Calculated properties

Q: What does PET-MAD-S 1.6 (machine-learned potential) give for Ta2Ru5As [Pbam] (remark: without LO-TO splitting)?
A: The ω_max(Γ) is 254 cm-1.